{"compound": "intermetallic Pt₃AuPb₄", "space_group": "P3̄m1, no. 164", "method": "DFT-r2SCAN", "formation energy [eV per atom]": -0.25}
{"compound": "MgHg2ZnSe4", "space_group": "I-4", "method": "r²SCAN+rVV10", "net magnetization [μ_B/atom]": 0.00}
{"compound": "Ni3In2Sn", "space_group": "P6/mmm", "method": "DFT-r2SCAN", "crystallographic density Dx [g/cm^3]": 8.55, "energy above the convex hull of competing phases [meV/atom]": 21, "energy of cohesion [eV per atom]": 3.89, "D(EF) [per eV per atom]": 0.59}
{"compound": "MgWO₄·H₂O", "space_group": "P2₁/c, no. 14", "method": "DFT-HSE06", "computed direct gap Eg^dir [eV]": 6.43, "computed fundamental gap including spin–orbit effects [eV]": 6.37}
{"compound": "Be2B2PN5", "space_group": "C2", "method": "DFT-r2SCAN", "crystallographic density Dx [g/cm^3]": 3.36, "energy above the convex hull of competing phases [meV/atom]": 115, "energy of cohesion [eV per atom]": 5.85}
{"compound": "LiCuO2", "space_group": "P21/c", "method": "r²SCAN+U", "relative area of the most exposed facet family in the Wulff construction [%]": 42, "flatness of the equilibrium crystal shape": 2.57}
{"compound": "CsLuO2", "space_group": "P63/mmc", "method": "DFT-r2SCAN", "K0 [GPa]": 92}
{"compound": "MgRh₂IrSnGe", "space_group": "Pnma, no. 62", "system": "(212) surface plane", "method": "DFT-r2SCAN", "WF [eV]": 4.64}
{"compound": "CoRh4Cd2SiB2", "space_group": "P4/mbm", "method": "DFT-r2SCAN", "K0 [GPa]": 218}
{"compound": "titanium chloride Ti₇Cl₁₆", "space_group": "P2₁/c, no. 14", "method": "r²SCAN+U", "crystallographic density Dx [g/cm^3]": 2.68, "energy above the convex hull of competing phases [meV/atom]": 13, "lab value": "Ti7Cl16 (orthorhombic, Pnnm): density = 2.96 g/cm³ (single crystal)"}
{"compound": "hafnium niobium carbide HfNbC", "space_group": "P3m1, no. 156", "system": "neutral C vacancy (V_C)", "method": "DFT-r2SCAN", "net moment change per monovacancy (ΔM_vac) [μB]": -9.35}
{"compound": "Li4Au", "space_group": "I4/m", "method": "r²SCAN+rVV10", "crystallographic density Dx [g/cm^3]": 4.73, "energy above the convex hull of competing phases [meV/atom]": 7, "energy of cohesion [eV per atom]": 2.34, "D(EF) [per eV per atom]": 0.34}
{"compound": "SiC", "space_group": "Pa3̄, no. 205", "system": "(201) surface plane", "method": "DFT-r2SCAN", "γ_surf [J m-2]": 2.06, "lab value": "SiC (phase not stated): mean surface energy = 2.8 J/m² (ceramic)"}
{"compound": "calcium copper telluride Ca₄Cu₂Te₃", "space_group": "P3̄m1, no. 164", "method": "DFT-PBEsol", "net magnetization [μ_B/atom]": 0.00}
{"compound": "NbSiP", "space_group": "C2/m, no. 12", "method": "DFT-r2SCAN", "crystallographic density Dx [g/cm^3]": 5.36, "energy of cohesion [eV per atom]": 5.30, "D(EF) [per eV per atom]": 0.19}
{"compound": "Cd₂SnGeN₄", "space_group": "I4̄, no. 82", "method": "DFT-r2SCAN", "K0 [GPa]": 146}
{"compound": "Ag₂SiSe₃", "space_group": "Imm2, no. 44", "method": "DFT-HSE06", "computed direct gap Eg^dir [eV]": 0.68, "computed fundamental gap including spin–orbit effects [eV]": 0.59}
{"compound": "Ti3GaAlC2", "space_group": "R3m", "method": "DFT-r2SCAN", "formation energy [eV per atom]": -0.76}
{"compound": "B3AsO6", "space_group": "P212121", "method": "DFT-PBEsol", "formation energy [eV per atom]": -2.10}
{"compound": "barium zinc sulfide Ba₂ZnS₃", "space_group": "Pnma, no. 62", "method": "DFT-HSE06", "formation energy [eV per atom]": -1.87}
{"compound": "Na7Li", "space_group": "Fm-3m", "method": "DFT-r2SCAN", "crystallographic density Dx [g/cm^3]": 0.99, "energy above the convex hull of competing phases [meV/atom]": 17, "energy of cohesion [eV per atom]": 1.12, "D(EF) [per eV per atom]": 0.46}
{"compound": "lead bismuth telluride Pb₁₃Bi₁₀Te₁₅", "space_group": "C2/m, no. 12", "method": "r²SCAN+rVV10", "formation energy [eV per atom]": -0.32}
{"compound": "lithium thallium lead chloride Li₆TlPb₈Cl₂₄", "space_group": "C2, no. 5", "method": "HSEsol", "computed fundamental gap including spin–orbit effects [eV]": 2.65, "crystallographic density Dx [g/cm^3]": 4.29, "energy above the convex hull of competing phases [meV/atom]": 63}
{"compound": "copper sulfide Cu₄S₃", "space_group": "P2₁2₁2, no. 18", "method": "DFT-r2SCAN", "formation energy [eV per atom]": -0.28}